Calculated properties

Mg-Au compound Mg3Au (P6_3/mmc), substitutional Cd impurity at the Mg site (Cd_{Mg}) (11-fold site), -0.8% biaxial strain in the (0001) plane, 1/24 doping by DFT-PBE -> ΔE_sub 0.03 eV
Ti (titanium) (Fm-3m), substitutional Mn (Mn_{Ti}), site fraction 1/27 by PET-OMat-S (machine-learned potential) -> ΔE_sub 0.47 eV
Al1 As1 Ga2 Sb2 (P2_1), substitutional Ge impurity at the Ga site (Ge_{Ga}) (next to 4 Sb), site fraction 1/8 by PET-MAD-S 1.6 (machine-learned potential) -> ΔE_sub 0.76 eV
scandium gallium aluminum nitride (ScGaAlN3) (I4mm), substitutional Zn impurity at the Al site (Zn_{Al}), -2% biaxial strain in the (001) plane, 1/5 doping by DFT-PBEsol -> ΔE_sub 3.74 eV
Pb3 Se1 Sn1 Te3 (P4/mmm), substitutional In impurity at the Pb site (In_{Pb}) (next to 1 Se and 5 Te), site fraction 1/12 by DFT-PBE (remark: doubtful) -> ΔE_sub 0.30 eV
tungsten titanium telluride (WTiTe4) (P-6m2), substitutional Sb impurity at the Te site (Sb_{Te}) (next to 3 W), site fraction 1/16 by MACE-MPA-0 (machine-learned potential) (remark: doubtful: it includes the strain energy of another functional's geometry) -> ΔE_sub 1.03 eV
zirconium niobium oxide (ZrNbO4) (P-4m2), substitutional Y impurity at the Zr site (Y_{Zr}), site fraction 1/4 by PET-OMat-S (machine-learned potential) -> ΔE_sub -1.19 eV
ordered Mg0.75Zn0.25Te (P-43m), substitutional I impurity at the Te site (I_{Te}), site fraction 1/16 by DFT-PBEsol (remark: doubtful) -> ΔE_sub 0.82 eV